Computed values

Task: estimate the harmonic transition-state theory on RPBE//rev-vdW-DF2 result for CH3CH2OH* → CH3CH2O* + H* on Ru(0001) precovered with 5.9 CH3/nm² (supercell area of 1.02 nm²) (remark: the reactant is unbound in this method, so this means little).
Answer: log10(k_f/s⁻¹) at 200 °C 5.9, log10(k_f/s⁻¹) at 300 °C 7.1 and log10(k_f/s⁻¹) at 400 °C 7.9

Task: estimate the rev-vdW-DF2 result for the elementary step MoF6* → MoF5* + F* on the Si termination of Mo3Si(110) at 5.2 nm⁻² I precoverage (supercell area of 1.35 nm²) (remark: this method missed its lab check on clean surfaces' barriers; it binds differently on the clean surface).
Answer: transition-state energy relative to that on the clean surface, both referenced to the gas phase 0.21 eV

Q: What does r2SCAN ΔSCF give for a Ga atom (neighbours O at 1.81, 1.88, 1.90 and 2.25 Å; H at 1.66 Å; nearest metal Zn at 2.75 Å; 1.66 Å from the defect) at an O vacancy holding one H (charge -1; as H on metal; the missing O was bonded to 2 Ga and 1 Zn; nearest metals Zn at 1.7 Å, Ga at 1.9 Å, Zn at 2.5 Å, Zn at 3.0 Å and Ga at 3.1 Å) in a-Ga-Zn-O (cation ratio Ga:Zn = 1:1) (remark: not checked against measurements; a learned potential made the glass; metals trap two of the electrons; includes a lasting rearrangement of the glass; without the cell's charged background, about 0.2 eV higher per unit of positive charge)?
A: The Ga 2p BE shift vs. mean Ga BE of the defect-free film is -0.10 eV.

Task: estimate the r2SCAN+rVV10 result for the band of the rock of CH3 bonded to Si (the highest in wavenumber of 3 such; 3 modes per cell) at the reacting site before the step SiMe3* → SiMe2* + Me* (earlier: SiMe3(NMe2) dissociates at its bond to NMe2) on bare aluminum (111) substrate (1.1 nm² surface cell) (remark: such values missed their lab check in r2SCAN+rVV10).
Answer: lower end of the band's harmonic frequency range 832 cm⁻¹ and upper end of the band's harmonic frequency range 843 cm⁻¹

Q: What does r2SCAN on HSE06 geometries give for the Mn_{B} defect in c-BN (charge 0, spin 2, about D2d symmetry, nucleus: B with 4 N at 1.55 to 1.57 Å, 4.44 Å from the atom with the most spin, mean of 12 alike) (remark: the ground state is unsure)?
A: The nuclear quadrupole coupling constant of ¹¹B is -0.10 MHz and the Voronoi spin population of the atom is 0.000 electrons.

Task: estimate the LAK on r2SCAN geometries result for a Zn atom (bonded to 5 O; to 4 O without the defect; 2.42 Å from the defect) at interstitial H (charge -1; as a hydroxyl; nearest metals Zn at 2.2 Å, Zn at 2.4 Å, Zn at 2.4 Å, Zn at 2.5 Å and Zn at 2.6 Å) in a-Ga-Zn-O (cation ratio Ga:Zn = 1:2) (remark: such values missed their lab check; a learned potential made the glass; metals trap two of the electrons, and in HSE06 such forms are almost never as stable as charge +1; includes a lasting rearrangement of the glass).
Answer: ⁶⁷Zn quadrupole coupling constant (C_Q) 16.7 MHz

Q: What does HSE06 on r2SCAN geometries give for heavily Ga-doped diamond (Fd-3m, doping concentration 1.4 × 10²¹ cm⁻³, 0.781% of C lattice sites) (periodic neutral impurities, r2SCAN lattice of the undoped host, spin-orbit coupling neglected) (remark: not checked against measurements)?
A: The calculated band gap E_g of the undoped host is 5.295 eV.

Q: What does DD-r2SCAN give for an Au_{Si}-Cr_{i} pair in diamond cubic Si (Fd-3m) (lowest-energy structure taken separately for each charge)?
A: The lowest principal value of the force dipole tensor at defect charge q = 0 (positive when it dilates the crystal) is 2.6 eV, the P_2 (q = 0), elastic dipole tensor eigenvalue with P_1 ≤ P_2 ≤ P_3 (positive for expansion) is 2.6 eV and the largest principal value of the elastic dipole tensor in charge state 0 (positive for lattice expansion) is 12.2 eV.

Task: estimate the r2SCAN on r2SCAN+rVV10 geometries result for the reaction Ga-O + H2 → Ga-H + H-O of one molecule with one Ga-O bond in amorphous Ga2O3 network (average of 3 typical bonds) (remark: barely checked against measurements; a learned potential made the glass; probably about 0.2 eV too low, to judge by coupled cluster on molecules; the search is unsure in glasses with a metal; reducing the cations instead may be far more favourable; at some sites the attacked bond doesn't fully break; at some sites a higher saddle may lie on the way).
Answer: reaction barrier measured from the free molecule and the empty glass 2.29 eV

Task: estimate the BEEF-vdW on rev-vdW-DF2 geometries result for an ordered monolayer of the thiol C7H8S (R-SH → RS* + H*, R = benzyl, H* on a surface anion) on bare rutile SnO2(110) (3.11 molecules per nm², 2 per cell) (remark: this kind of calculation missed its lab check; sensitive to the slab's thickness; such changes were mostly too negative).
Answer: change in work function after coating, taken as the vacuum-level step with band bending neglected -1.25 eV

Q: What does HSE06 give for an O vacancy with added NH near the interface of amorphous SiO2 on β-Ga2O3(-201) (1.0 Å into the β-Ga2O3 from interface 1) (remark: one site in one model; the passivant doesn't stay bonded at the defect; this method missed its lab check)?
A: The isotropic N-14 hyperfine coupling constant of the atom with the largest spin density, charge state +5 is 42.1 MHz.

Task: estimate the r2SCAN result for an O atom (neighbours Ga at 1.90 Å (which has 4 O), Zn at 2.01 Å (4 O), In at 2.17 Å (5 O), In at 2.28 Å (6 O)) in amorphous In-Ga-Zn oxide (In:Ga:Zn = 3:1:1) (defect-free, quenched sample 6) (remark: not checked against measurements; a learned potential made the glass).
Answer: initial-state O 1s binding energy relative to the average for oxygen in the defect-free film 0.43 eV

Q: What does r2SCAN ΔSCF on r2SCAN+rVV10 geometries give for a C atom (bonded to H, 2 C and Mo; C-C 1.39 to 1.42 Å, C-Mo 2.42 Å; one of 5 alike) of intact adsorbed Mo(C6H6)2 on bare W(110) slab (areal coverage of 0.88 per square nanometer) (remark: its lab check passed, but had no case like this; partly dissociated, with a bond stretched by over 18%; a charge-transfer final state, so the main line may lie higher)?
A: The C 1s core-level binding energy relative to E_F (calibrated against one experimental peak) is 285.06 eV.

Task: estimate the r2SCAN result for Cu replacing Al at the coincidence interface between RuAl(110) and Ti(0001) (Γ = 1/1.26 atoms/nm², 10:18 interface supercell, twisted by 5.3°, Ti lattice strained -2.2% and -4.2%) (remark: this method missed its lab check; an idealized interface, with no sites tried inside the Ti; a lower structure may exist; a lower, rearranged form isn't counted; the conductor would break within itself first).
Answer: ΔW_sep per solute atom (Rice-Wang), solute on the RuAl fracture surface, negative for embrittlement 0.31 eV and change in ideal work of separation per unit area on solute segregation, solute remaining on the RuAl surface 0.04 J/m2

Q: What does PBEsol give for RuSi (Pm-3m) (in compression along [111], other stresses relaxed)?
A: The σ_true (compression positive) at compressive strain ε = 0.8% is 1.73 GPa, the σ_true (compression positive) at compressive strain ε = 2% is 4.82 GPa, the σ_true (compression positive) at compressive strain ε = 4% is 12.1 GPa, the σ_true (compression positive) at compressive strain ε = 6% is 22.6 GPa, the σ_true (compression positive) at compressive strain ε = 8% is 36.4 GPa and the σ_true (compression positive) at compressive strain ε = 10% is 53.9 GPa.

Q: What does LAK on r2SCAN+rVV10 geometries give for 2H-MoSe2 (P63/mmc) with Sb on 1% of the Se sites (3.2×10²⁰ cm⁻³) (bulk layered crystal, periodic array of neutral dopants, at the undoped r2SCAN+rVV10 lattice, no spin-orbit coupling) (remark: not checked against measurements)?
A: The folding-corrected band slope dE/dk at the Fermi surface relative to the undoped band's is 0.91, the retained spectral weight (unfolded band, Fermi surface) is 83 %, the projection of the band onto Sb atoms at the Fermi surface is 4.8 % and the host band weight on the substitution site before doping (at the Fermi surface) is 0.3 %.

Task: estimate the r2SCAN+rVV10 result for the Ni_{As} defect in α-As2Se3 (4e position, CN = 3 (Se), average neighbour distance 2.42 Å).
Answer: Bader charge of the Ni atom in charge state 0 0.57 e, Bader charge of the Ni atom in charge state -1 0.63 e and Bader charge of the Ni atom in charge state -3 0.31 e

Q: What does r2SCAN+rVV10 give for ZrCp(NMe2)3 adsorbed on bare In0.5Ga0.5As(110) (coverage 0.51 per nm², intact) (remark: this method missed its lab check; the alloy is an ordered stand-in)?
A: The adsorbate binding energy E_b (more negative = stronger binding) is -1.58 eV.

Task: estimate the transition-state theory on r2SCAN+rVV10 result for the etch step (*N)2(*NH)Si(OCH3) + HF(g) → (*N)2SiF(OCH3)···*NH2 (HF adding across the Si-N back bond (to *NH)) on β-Si3N4(0001) slab capped with 6.0 NH2/nm² and 6.0 NH/nm² (cell area 1.50 nm²) (remark: this method missed its lab check on barriers).
Answer: log₁₀[k(25 °C)/s⁻¹] for reaction from the adsorbed complex -13.1, log₁₀[k(250 °C)/s⁻¹] for reaction from the adsorbed complex -2.1 and log₁₀[k(600 °C)/s⁻¹] for reaction from the adsorbed complex 3.7

Task: estimate the PBEsol ΔSCF on HSE06 geometries result for an O atom (bonded to 3 Al at 1.87 to 1.90 Å; 5.0 Å from the defect's centre; 4.5 Å into the amorphous Al2O3 from the other interface) at an O vacancy (charge +2; 6.7 Å into the amorphous Al2O3 from the interface) in a stack of Al2O3/Si(001) (remark: atoms' shifts narrowly missed their lab check; one small model of the interface; includes a wider rearrangement of the stack; atoms move off their sites; a final state kept from drawing electrons into an empty level).
Answer: ΔBE(O 1s) vs. the interior mean of defect-free amorphous Al2O3 0.72 eV, initial-state (IS) core-level shift ΔE_IS of O 1s, with the mean binding energy inside the defect-free amorphous Al2O3 taken as zero 1.00 eV and screening contribution to the O 1s binding-energy shift with respect to the average inside the a-Al2O3 without the defect -0.28 eV

Task: estimate the TASK result for O_i near the SiO2/4H-SiC interface, polar (0001) and (000-1) faces (d = 4.6 Å into 4H-SiC, interface 1, 4H-SiC (0001) (Si face)/SiO2, q = 0: bonded to 1 C + 1 Si, q = -2: bonded to 3 Si) (remark: one site in one model; the same calculation in HSE06 missed its lab check).
Answer: (0/-2) charge transition level above the VBM of 4H-SiC 2.62 eV

Q: What does RPBE give for a single Nb adatom at a close-packed step of Ni(100) (remark: the same calculation in r2SCAN+rVV10 missed its lab check on metal adatoms; one such structure, met by chance)?
A: The adsorption energy vs. the gas-phase atom in the incorporated or restructured geometry is -6.584 eV.

Task: estimate the r2SCAN+rVV10 result for the band of the O-H stretch of OH bonded to Hf (one mode per cell) at the reacting site after the step Hf-O-H* + ZnEt2 → Hf-O-ZnEt* + C2H6 (earlier: HfCl4 binds at O-H and loses Cl as HCl, then H2O replaces the grafted group's Cl with OH, releasing HCl (three times)) on α-cristobalite SiO2(101) with 4.9 single silanols per nm² (1.6 nm² cell) (remark: not checked against measurements; the product may have lower forms).
Answer: infrared band strength per cell for out-of-plane polarisation 17 km/mol

Q: What does optB88-vdW//rev-vdW-DF2 give for SiH3SiH2SiH2/Si-covered δ-Ni2Si(100) (b < a < c, Ni-terminated, 13.4 Si/nm²) (supercell area of 1.05 nm²) (remark: the same calculation in rev-vdW-DF2 missed its lab check on clean surfaces; the surface itself rearranges)?
A: The ΔE_form (ref. SiH4(g) and H2(g)) is -1.12 eV.

Q: What does binary-encounter-Bethe (BEB) theory on G0W0 levels//ωB97X-D3(BJ) give for gaseous SnH2(SiH3) (name: dihydrido(silyl)tin) (remark: this method missed its lab check)?
A: The maximum total EI cross section is 10.4 Å².

Task: estimate the r2SCAN on HSE06 geometries result for a N_{Ge}-V_{Ge} pair in diamond-cubic Ge (experimental lattice parameters, q = -2, S = 1/2, approximately Cs symmetry) (remark: probably depends on the cell's size; sensitive to the k-mesh).
Answer: total spin-up minus spin-down population of the Ge atoms 0.99 electrons and total spin-up minus spin-down population of the N atoms 0.01 electrons

Q: What does r2SCAN on HSE06 geometries give for a Mg_{Ti}-V_{O} pair in rutile (TiO2) (charge -1, spin 1/2, about C1 symmetry, nucleus: O with 3 Ti at 1.88 to 2.04 Å, 2.04 Å from the atom with the most spin, mean of 2 alike) (remark: in a test radical the isotropic part was over 25% off the all-electron value)?
A: The isotropic part of the ¹⁷O hyperfine tensor is 3.12 MHz and the axial component of the ¹⁷O hyperfine tensor, (A∥ − A_iso)/2 is -1.72 MHz.

Q: What does rev-vdW-DF2 give for CH2C(O)CHC(CH2)O adsorbed on Ir(100)?
A: The adsorbate net charge from Bader charge analysis is -0.87 e, the adsorption-induced work function change at a coverage of one adsorbate per 1.19 nm² is -0.88 eV and the highest harmonic vibrational frequency of the adsorbate is 3083 cm⁻¹.

Task: estimate the r2SCAN result for Br bound to the Ta vacancy in Ta2N (P-31m) (7 Ta and 4 N around the bromine atom).
Answer: shortest Br-Ta interatomic distance 2.52 Å, shortest Br-N interatomic distance 2.52 Å and off-center displacement of Br from the vacancy at the nearest ideal Ta site 0.89 Å

Task: estimate the HSE06 result for an As_{N}-Mn_{Ga} pair in wurtzite GaN (charge +2, spin 1, about C3v symmetry, nucleus: As with 1 Mn at 2.23 Å and 3 Ga at 2.32 Å, part of the defect, 2.23 Å from the atom with the most spin).
Answer: quadrupole coupling constant e²qQ/h of ⁷⁵As 162 MHz, quadrupolar asymmetry parameter η_Q 0.00, Voronoi spin population of the atom -0.155 electrons, atomic s spin population ρ_s (PAW sphere) -0.004 electrons, net p-electron spin within the atom's projector augmented-wave sphere -0.108 electrons and atomic d spin population ρ_d (PAW sphere) 0.004 electrons

Q: What does PBEsol give for the band of the antisymmetric N-C stretch of CH2 bonded to C and N (mixed with the rock of CH3 bonded to C; one mode per cell) at the reacting site before the step O-H* + O-SiH2(NEt2)* → (O)2SiH2* + HNEt2 (earlier: SiH2(NEt2)2 binds at O-H and loses NEt2 as HNEt2) on amorphous InGaZnO4 with 6.9 OH/nm² (1.2 nm² surface cell) (remark: not checked against measurements; one small patch, and a learned potential made the glass; rough, from few k-points)?
A: The infrared intensity per cell, sum of the two in-plane polarizations is 39 km/mol.

Task: estimate the r2SCAN+rVV10 result for a C atom (in C4H10AlO; bonded to 3 H and C; one of 2 alike) of the adsorbed product of the step AlMe2(OiPr) → AlMe(OiPr)* + Me* on unfunctionalized (10-10) face of ZnO in the wurtzite structure (areal coverage of 0.75 per square nanometer) (remark: the product may have lower forms).
Answer: r(C-H) 1.09 Å, C–C bond length 1.51 Å and perpendicular height above the outermost heavy atom of the adsorbate-free substrate 2.9 Å